{"formula": "amorphous SiO2 with 4.1 OH per nm²", "case": "trichloro(cyclopentadienyl)hafnium adsorbed on a full inhibitor layer of (dimethylamino)trimethylsilane (bound by SiMe3(NMe2) + H* → SiC3H9* + C2H7N; 2.8 per nm²), less one molecule per cell,, 1.45 nm² cell", "xc": "optB88-vdW//r2SCAN+rVV10", "remark": "not checked against measurements; one patch of a glass that a learned potential made; the slab has a lower form", "molecular adsorption energy (negative if bound) [eV]": -0.97}